F/NH-terminated β-Si₃N₄(0001) (6.0 F/nm², 6.0 NH/nm²), etch step (*N)2SiF2 + HF(g) + HF(g) → (*N)SiF3 + *NH + HF(g) (HF breaking the Si-N back bond, with a second HF as the proton's relay; once the site has reacted with 1 HF; the site also has a dative bond to *NH2), supercell cross-section 1.50 nm²; rev-vdW-DF2//r2SCAN+rVV10 (remark: r2SCAN+rVV10 missed its lab check on barriers; a higher saddle may lie on the way; a lower path may exist); E_act (adsorbed reactants → TS): 1.56 eV; transition state energy ETS referenced to the free reactants: 0.52 eV
clean Ge(001)-2x1, reaction SiHCl3(g) → SiCl3* + H* (dissociative adsorption; SiCl3 goes to the Sn atom and H to the Ge atom) at the two atoms of one dimer (bare Ge and bare Sn), periodic surface cell, 2.56 nm²; RPBE//r2SCAN+rVV10 (remark: r2SCAN+rVV10 missed its lab check on barriers); barrier height referenced to the adsorbed state: 0.78 eV; relative energy of the transition state (zero = separated reactants): 1.05 eV; activation energy of the reverse reaction: 1.46 eV; overall energy barrier (largest rise from any state to a later one): 1.05 eV
α-cristobalite SiO₂(101) with single silanols (one OH per surface Si) at 4.9 per nm², reaction O-Ga(NMe2)2* + H → O-Ga(NMe2)* + HNMe2 (ligand's removal by a hydrogen atom; following O-H* + Ga(NMe2)3 → O-Ga(NMe2)2* + HNMe2; the grafted Ga is bonded to one O and one OH of the surface), periodic surface cell, 1.63 nm²; HSE06-D3(BJ)//r2SCAN+rVV10 (remark: not checked against measurements; the saddle may be that of another motion); barrier height referenced to the adsorbed state: 0.16 eV; relative energy of the transition state (zero = separated reactants): 0.12 eV; ΔE‡_rev (adsorbed products): 1.82 eV; effective energy barrier including the desorption step (largest climb from any state to any later state): 0.93 eV
H-covered Ge(111), reaction GeCl2(g) + H* → GeHCl2* (insertion in a surface bond) at a surface Ge atom, 1.25 nm² cell; RPBE//r2SCAN+rVV10 (remark: not checked against measurements); barrier height referenced to the adsorbed state: 1.16 eV; relative energy of the transition state (zero = separated reactants): 1.19 eV; activation energy of the reverse reaction: 1.42 eV; overall energy barrier (largest rise from any state to a later one): 1.19 eV